Simulation summary

formula  system  functional  remark  ⁷¹Ga quadrupole coupling constant (C_Q) [MHz]
reduced-density amorphous InGaZnO4 (ρ = 5.53 g cm⁻³)  Ga atom (bonded to 4 O; 3.74 Å from the defect) at an O vacancy holding one H (charge +1; as H on metal; the missing O was bonded to 1 Ga and 2 Zn; nearest metals Ga at 1.7 Å, Zn at 2.0 Å, Ga at 3.0 Å, Zn at 3.1 Å and Ga at 3.7 Å)  HSE06 on r2SCAN geometries  such values missed their lab check; a learned potential made the glass; the sign means little, as η is near 1  -13.1